DFT results

r²SCAN gives monoclinic HfF4 an adsorption energy of CO calculated with this run's functional of -0.33 eV and an adsorbate bond length d(CO) of 1.118 angstrom.
r²SCAN gives the Gd3Ni7B2 (10-10) surface (P6_3/mmc) a vacuum work function of 3.31 eV.
r²SCAN gives PaMoO5 (C2/c) a V/N of 13.8 Å³/atom.
PBEsol gives TaMn (Pm-3m) a shear modulus of 117 GPa and a Young's modulus (Y) of 306 GPa.
r²SCAN predicts that the defect chalcopyrite HgAl2S4 (102) surface has a specific surface energy of 0.62 J/m².
r²SCAN gives LiPd6As (I4/mmm) a volumetric mass density of 10.48 g/cm³, an energy above the convex hull of competing phases of 8 meV per atom, a cohesive energy Ec of 3.98 eV per atom and a density of states at the Fermi level of 0.60 per eV per atom.
r²SCAN predicts that N_i in AlHf4N3 (P6_3/mmc) has an E_bind (single N interstitial) of 1.95 eV, a ΔV on adding one N atom of 2.5 Å^3 and a net cell magnetic moment change ΔM for one added N atom of 0.00 μB.
r²SCAN, against HSE06's band edges predicts that Cu_i in tetragonal ZrO2 has a donor ionisation energy (EC − ED) of 0.68 eV, a depth of the defect's deepest level from the nearer band edge of 2.23 eV and an acceptor ionization energy of 5.02 eV.
r²SCAN gives Y12Ni6Ge (Im-3) (remark: the magnetic order is undecided) a highest magnetic moment on any atom of 0.06 μB, a spontaneous magnetization of 0.04 T and an absolute spin polarisation at the Fermi level of 11 %.
r²SCAN predicts that MoAlGe (Fdd2) (slab: large) (remark: +0.54 eV and +0.44 eV on other faces) has a r²SCAN adsorption energy difference ΔE_N* − ΔE_O* of 0.133 eV.
r²SCAN gives BaRh (P-3m1) a total magnetic moment per atom of 0.35 μ_B/atom.
r²SCAN predicts that YAg3Cl6 (C2/m) has a volumetric mass density of 4.09 g/cm³, an energy above the convex hull of competing phases of 15 meV per atom and a cohesive energy Ec of 3.47 eV per atom.